Compound; Symmetry; System; Theory; Result
Al5As7Ga3P; Pm, monoclinic; +1.6% uniaxial strain along [001]; PET-OMAD-S (machine-learned potential); "strain-induced change in total energy 2.035 meV atom⁻¹; tension-positive uniaxial stress 1.798 GPa"
rock-salt CdTe; Fm-3m; -0.8% uniaxial strain along [001]; CHGNet 0.3.0 (machine-learned potential); "strain-induced change in total energy 0.139 meV atom⁻¹; tension-positive uniaxial stress -0.121 GPa"
Ti3Nb2Ru3; Cmmm; +1.5% shear strain between [010] and [100]; PET-MAD-S 1.6 (machine-learned potential); "strain-induced change in total energy 0.731 meV atom⁻¹; shear stress component 0.969 GPa"
21H-SiC; P3m1; +3% biaxial strain in the (0001) plane; GGA-PBEsol; "strain-induced change in total energy 32.32 meV atom⁻¹; average in-plane normal stress (+ tensile, − compressive) 15.75 GPa"
InMgSbSn; P4mm, tetragonal; +1.5% uniaxial strain along [001], other dimensions held; r²SCAN; "strain-induced change in total energy 0.455 meV atom⁻¹; tension-positive uniaxial stress 0.329 GPa"
Au3CuNi2Sn6; P-31m, trigonal; +0.5% biaxial strain in the (0001) plane; GGA-PBEsol; "strain-induced change in total energy 0.313 meV atom⁻¹; average in-plane normal stress (+ tensile, − compressive) 0.765 GPa"
C3H3BrN2O3; P21/m, monoclinic; +1% biaxial strain in the (100) plane; r2SCAN+D3(BJ); "strain-induced change in total energy 0.201 meV atom⁻¹; average in-plane normal stress (+ tensile, − compressive) 0.288 GPa"
brownmillerite barium indate; -; +0.5% biaxial strain in the (001) plane; PET-OMat-S (machine-learned potential); "strain-induced change in total energy 0.460 meV atom⁻¹; average in-plane normal stress (+ tensile, − compressive) 0.834 GPa"
LaO4Y2; Cmcm, orthorhombic; -0.75% biaxial strain in the (001) plane; GGA-PBEsol; "strain-induced change in total energy 1.452 meV atom⁻¹; average in-plane normal stress (+ tensile, − compressive) -2.107 GPa"
Co4ZnSi3; R3; -1.6% biaxial strain in the (0001) plane; SevenNet-l3i5 (machine-learned potential); "strain-induced change in total energy 6.150 meV atom⁻¹; average in-plane normal stress (+ tensile, − compressive) -5.552 GPa"
Pb4SSnTe4; I4/mmm, tetragonal; -1.6% uniaxial strain along [001]; DFT-LDA; "strain-induced change in total energy 3.733 meV atom⁻¹; tension-positive uniaxial stress -2.501 GPa"
BaCaCu8P4; C2/m; +1.5% biaxial strain in the (100) plane, other dimensions held; PET-OMat-S (machine-learned potential); "strain-induced change in total energy 3.612 meV atom⁻¹; average in-plane normal stress (+ tensile, − compressive) 2.270 GPa"
Cd3Hg2Te5; R3m, rhombohedral; +2% biaxial strain in the (11-20) plane, other dimensions held; SOGGA; "strain-induced change in total energy 7.205 meV atom⁻¹; average in-plane normal stress (+ tensile, − compressive) 1.761 GPa"
BiSb3S2Se2Te2; Pm; -2.4% uniaxial strain along [100]; r2SCAN+D3(BJ); "strain-induced change in total energy 3.348 meV atom⁻¹; tension-positive uniaxial stress -1.508 GPa"
germanium disulfide; I-42d, tetragonal; -1% biaxial strain in the (100) plane; MACE-MPA-0 (machine-learned potential); "strain-induced change in total energy 0.922 meV atom⁻¹; average in-plane normal stress (+ tensile, − compressive) -0.590 GPa"
Ba4Zr3S10; I4/mmm; +1.5% uniaxial strain along [110]; r2SCAN+SOC; "strain-induced change in total energy 1.604 meV atom⁻¹; tension-positive uniaxial stress 1.288 GPa"
Ga3Ge2O14Sr3Ta; P321, trigonal; +3% biaxial strain in the (0001) plane; MACE-MPA-0 (machine-learned potential); "strain-induced change in total energy 10.62 meV atom⁻¹; average in-plane normal stress (+ tensile, − compressive) 3.880 GPa"
O12Sc6W; R-3, rhombohedral; +1.2% biaxial strain in the (0001) plane; r²SCAN; "strain-induced change in total energy 2.951 meV atom⁻¹; average in-plane normal stress (+ tensile, − compressive) 3.734 GPa"
AlAs6Ga6Sb; R3m, rhombohedral; +3% biaxial strain in the (11-20) plane, other dimensions held; PET-OMat-S+D3(BJ) (machine-learned potential); "strain-induced change in total energy 19.38 meV atom⁻¹; average in-plane normal stress (+ tensile, − compressive) 4.096 GPa"
zinc silicate-V; Imma, orthorhombic; +3% biaxial strain in the (001) plane, other dimensions held; PET-OMAD-S (machine-learned potential); "strain-induced change in total energy 21.47 meV atom⁻¹; average in-plane normal stress (+ tensile, − compressive) 10.58 GPa"
Ca4O6Ru; R-3c, rhombohedral; -2.4% uniaxial strain along [0001]; MACE-MPA-0 (machine-learned potential); "strain-induced change in total energy 4.814 meV atom⁻¹; tension-positive uniaxial stress -4.961 GPa"
hexagonal Li3Sb; P63/mmc; +3.6% biaxial strain in the (0001) plane; GGA-PBEsol; "strain-induced change in total energy 12.29 meV atom⁻¹; average in-plane normal stress (+ tensile, − compressive) 2.790 GPa"
Ge2PbSi5; Pmm2, orthorhombic; +2.4% uniaxial strain along [001]; PET-OMAD-S (machine-learned potential); "strain-induced change in total energy 2.888 meV atom⁻¹; tension-positive uniaxial stress 1.773 GPa"
Al4As3Sb; R3m, rhombohedral; +2% uniaxial strain along [0001]; PET-OMat-S (machine-learned potential); "strain-induced change in total energy 3.514 meV atom⁻¹; tension-positive uniaxial stress 2.240 GPa"
Al8W; I4/mmm, tetragonal; +1% biaxial strain in the (001) plane; PET-OMat-S (machine-learned potential); "strain-induced change in total energy 1.492 meV atom⁻¹; average in-plane normal stress (+ tensile, − compressive) 1.473 GPa"
Ge4Si7Sn; P3m1, trigonal; +3% biaxial strain in the (0001) plane; GGA-PBEsol; "strain-induced change in total energy 19.98 meV atom⁻¹; average in-plane normal stress (+ tensile, − compressive) 4.617 GPa"
Al3Ga3Ir2Rh4; Pmmm, orthorhombic; +0.8% uniaxial strain along [100]; HSE12; "strain-induced change in total energy 0.799 meV atom⁻¹; tension-positive uniaxial stress 2.328 GPa"
Co2LiZr2; Immm, orthorhombic; -3% uniaxial strain along [010]; PET-OMat-S (machine-learned potential); "strain-induced change in total energy 4.780 meV atom⁻¹; tension-positive uniaxial stress -3.317 GPa"
hexagonal germania; -; +0.75% uniaxial strain along [1-100]; PET-MAD-S 1.6 (machine-learned potential); "strain-induced change in total energy 0.120 meV atom⁻¹; tension-positive uniaxial stress 0.361 GPa"
PbTi3O7; P21/m; -3% uniaxial strain along [100], other dimensions held; GFN1-xTB (tight binding); "strain-induced change in total energy 6.456 meV atom⁻¹; tension-positive uniaxial stress -6.695 GPa"
Mo6Ta2W; C2/m, monoclinic; -2% uniaxial strain along [001]; MACE-MPA-0 (machine-learned potential); "strain-induced change in total energy 6.613 meV atom⁻¹; tension-positive uniaxial stress -6.506 GPa"
Mg3BN3; P4/mmm; +0.75% biaxial strain in the (100) plane; WC; "strain-induced change in total energy 1.162 meV atom⁻¹; average in-plane normal stress (+ tensile, − compressive) 2.239 GPa"